Calculated properties

Formula & Space group & System & Method & Remark & Surface energy per unit area [J m⁻²] \\
\hline
Ta2Co3Cu3 & Cm & (010) surface, 3.6 Å film & r²SCAN & doubtful: it includes the strain energy of another functional's geometry & 2.22 \\
orthorhombic Ga5 Mn1 Sc6 (001) & No. 71 & t$_{film}$ = 6.9 Å & HSE & doubtful: it includes the strain energy of another functional's geometry & 1.34 \\
hexagonal C2 P1 S1 V4 (11-20) & No. 187 & t$_{film}$ = 4.6 Å & PET-OMAD-S (machine-learned potential) & - & 2.41 \\
orthorhombic Ca2 N3 P1 (001) & No. 64 & t$_{film}$ = 11.2 Å & HISS & doubtful: it includes the strain energy of another functional's geometry & 1.27 \\